DFT results

formula & space group & theory & computed band gap [eV] \\
\hline
Mg$_3$Cd$_3$Zn$_6$Se$_4$S$_8$ & Cm, #8 & GLLB-SC & 2.77 \\